DFT results

When interstitial H in Mg5(BO3)3F in Pnma (growth conditions giving the lowest defect formation energy) is calculated with r²SCAN with HSE06 band edges, the ΔH_f (E_F = E_VBM + E_g/2) is 2.27 eV.
When a F atom occupying a Te lattice site in IrSbTe in P213 (growth conditions giving the lowest defect formation energy) is calculated with r²SCAN with HSE06 band edges (remark: further charges may be stable), the ΔH_f (E_F = E_VBM + E_g/2) is 2.13 eV.
When Cl on O's site in SrSiO3 in P-1 (site 2i at 0.13 0.6 0.06, in the growth that favours it most) is calculated with r²SCAN with HSE06 band edges, the ΔH_f (E_F = E_VBM + E_g/2) is 1.22 eV.
We ran r²SCAN+rVV10 with HSE06 band edges on a Sn atom occupying a Sb lattice site in ScSbSe3 in R3m (growth conditions giving the lowest defect formation energy) and found that its ΔH_f (E_F = E_VBM + E_g/2) is -0.40 eV.
When a Si atom occupying a P lattice site in Sr5P8 in C2/m (Wyckoff position 4i (0.45, 0, 0.34), at the chemical potential limit that most favours the defect) is calculated with r²SCAN+rVV10 with HSE06 band edges (remark: further charges may be stable), the ΔH_f (E_F = E_VBM + E_g/2) is -0.09 eV.
When F on O's site in BaMg(CO3)2 in R-3 (in the growth that favours it most) is calculated with r²SCAN with HSE06 band edges, the ΔH_f (E_F = E_VBM + E_g/2) is 2.23 eV.
We ran r²SCAN+rVV10 with HSE06 band edges on a F atom occupying a Te lattice site in ordered CdTe0.25Se0.75 in P-43m (growth conditions giving the lowest defect formation energy) (remark: further charges may be stable) and found that its ΔH_f (E_F = E_VBM + E_g/2) is 0.77 eV.
When interstitial H in Ca3Al2N4 in C2/c (growth conditions giving the lowest defect formation energy) is calculated with r²SCAN with HSE06 band edges (remark: further charges may be stable), the ΔH_f (E_F = E_VBM + E_g/2) is 1.06 eV.
We ran r²SCAN+rVV10 with HSE06 band edges on the Hg vacancy in HgBeTe2 in I-42d (growth conditions giving the lowest defect formation energy) and found that its ΔH_f (E_F = E_VBM + E_g/2) is 0.20 eV.
We ran r²SCAN with HSE06 band edges on an Al atom occupying a Mg lattice site in double perovskite Ca2MgWO6 (growth conditions giving the lowest defect formation energy) (remark: further charges may be stable) and found that its ΔH_f (E_F = E_VBM + E_g/2) is -1.15 eV.
We ran r²SCAN+rVV10 with HSE06 band edges on a N atom occupying a Se lattice site in ordered AgIn0.5Ga0.5Se2 in I-4 (growth conditions giving the lowest defect formation energy) and found that its ΔH_f (E_F = E_VBM + E_g/2) is 2.91 eV.
We ran r²SCAN with HSE06 band edges on a Dy atom occupying a La lattice site in La2SiO5 in P21/c (Wyckoff position 4e (0.01, 0.12, 0.23), at the chemical potential limit most favorable to the defect) (remark: further charges may be stable) and found that its ΔH_f (E_F = E_VBM + E_g/2) is 0.21 eV.
We ran r²SCAN with HSE06 band edges on interstitial S in zinc-blende BeS in F-43m (in the growth that favours it most) and found that its ΔH_f (E_F = E_VBM + E_g/2) is 4.07 eV.
We ran r²SCAN+rVV10 with HSE06 band edges on Ge on As's site in K3BAs2 in C2/c (in the growth that favours it most) (remark: further charges may be stable) and found that its ΔH_f (E_F = E_VBM + E_g/2) is 1.24 eV.
When Mg on Cu's site in Cu3GaAl2Se6 in C2 (site 4c at 0.17 0.75 0.83, in the growth that favours it most) is calculated with r²SCAN with HSE06 band edges, the ΔH_f (E_F = E_VBM + E_g/2) is 0.64 eV.
We ran r²SCAN with HSE06 band edges on interstitial H in Mg2ZnSe2S in Cmc21 (growth conditions giving the lowest defect formation energy) and found that its ΔH_f (E_F = E_VBM + E_g/2) is 1.95 eV.